Calculated properties

crystal & space group & system & method & spin density integrated over the atom's Voronoi cell [electrons] & s-projected spin magnetization within the atom's PAW sphere [electrons] & atomic p spin population ρp (PAW sphere) [electrons] \\
\hline
diamond cubic Si & Fd-3m & Te on Si's site next to a vacancy of Si, charge -1, spin 1/2, about Cs symmetry, nucleus: Si with 4 Si at 2.36 Å, 4.0 Å from the atom with the most spin, mean of 2 alike & HSE06 hybrid DFT & 0.014 & 0.001 & 0.005 \\